Simulation summary

Calculations on the Cu interstitial (Cu(i)) in Nb3AlC2 (P63/mmc, no. 194) with DFT (r2SCAN) yield a binding energy Eb of one inserted Cu atom of -0.49 eV, a relaxation volume of one Cu interstitial of 6.7 Å3 and a change in the cell's net magnetic moment due to a single copper interstitial of 0.00 μB.
With DFT (r2SCAN), we obtain for the Cu interstitial (Cu(i)) in Fe4AlSi3 (P4/mmm, no. 123) (remark: with one Fe atom pushed out of its site, with the framework broken) a binding energy Eb of one inserted Cu atom of -6.69 eV.
Calculations on the Cu interstitial (Cu(i)) in hexagonal NdPO4 with DFT (r2SCAN) (remark: in a cell of 18 atoms) yield a binding energy Eb of one inserted Cu atom of -3.19 eV and a relaxation volume of one Cu interstitial of -7.6 Å3.
Calculations on the Cu interstitial (Cu(i)) in HfZr2C3 (P-3m1, no. 164) with DFT (r2SCAN) yield a binding energy Eb of one inserted Cu atom of -4.80 eV, a relaxation volume of one Cu interstitial of 16.0 Å3 and a change in the cell's net magnetic moment due to a single copper interstitial of 0.00 μB.
Calculations on the Cu interstitial (Cu(i)) in Co7Ni3 (Amm2, no. 38) with DFT (r2SCAN) (remark: with one Co atom pushed out of its site, with the framework broken) yield a binding energy Eb of one inserted Cu atom of -4.16 eV.
Calculations on the Cu interstitial (Cu(i)) in weberite-type La3TaO7 with DFT (r2SCAN) yield a binding energy Eb of one inserted Cu atom of -3.36 eV, a relaxation volume of one Cu interstitial of 7.6 Å3 and a change in the cell's net magnetic moment due to a single copper interstitial of 1 μB.
Calculations on the Cu interstitial (Cu(i)) in NiPt3Si4 (P21/m, no. 11) with DFT (r2SCAN) (remark: with one Ni atom pushed out of its site, with the framework broken) yield a binding energy Eb of one inserted Cu atom of -1.42 eV.
Calculations on the Cu interstitial (Cu(i)) in orthorhombic BeSiN2 with DFT (r2SCAN) (remark: with one Be atom pushed out of its site) yield a binding energy Eb of one inserted Cu atom of -7.39 eV and a relaxation volume of one Cu interstitial of 13.3 Å3.